Simulation summary

A neutral Ta vacancy in Ta4N5 in I4/m (36-atom cell) was studied in r²SCAN, where its average outward relaxation of the first-neighbor shell around the defect equals 0.051 angstrom and its maximum host-atom displacement Δr_max equals 0.233 angstrom.
Within PBEsol, the PdAl2 (111) surface in Fm-3m (17.2 Å thin film) is found to have a DOS within ~0.2 eV of EF of 0.390 states/eV per atom.